With r²SCAN, we obtain for ordered Ge0.5Sn0.25Si0.25O2 (space group Immm) (remark: doubtful: it includes the strain energy of another functional's geometry) an enthalpy of mixing ΔH_mix from the Cmmm end members GeSiO4 and GeSnO4 of 38.75 meV per atom.